Within MACE-MPA-0 (machine-learned potential), a neutral Mg-on-Li antisite in LiMgN [Pnma] (24-atom cell, from the pure elements) is found to have an E_form of 0.15 eV.
Within PBEsol, HfZr3N4 [P-1] is found to have a lattice constant a of 3.209 Å, a lattice parameter b of 5.558 Å and a c-axis lattice parameter of 5.560 Å.
The (001) surface of HfVN2 [Pmmn] (10.2 Å film) was studied in r2SCAN, where its DOS within ~0.2 eV of EF equals 0.471 states/eV per atom.
Within PBEsol, the (11-20) face of In2 N1 Sb1 [#160] (d_slab = 7.8 Å) is found to have a surface energy of 0.24 J/m².